Q: What does a dielectric-dependent hybrid with spin–orbit coupling give for a PbZrO3/SrSnO3 heterostructure (substrate: PbSn0.75Ti0.25O3(001)) (remark: this method failed a lab check: barrier for electrons)?
A: The conduction band step from PbZrO3 to SrSnO3 is -0.497 eV.

Q: What does r²SCAN+rVV10 with HSE06 band edges give for cubic LuMg(110) deposited on orthorhombic perovskite NaMgF3(010) (remark: this method failed a lab check: a barrier's change between two metals on one substrate)?
A: The barrier height Φ_Bn is 2.04 eV and the barrier height Φ_Bp is 7.57 eV.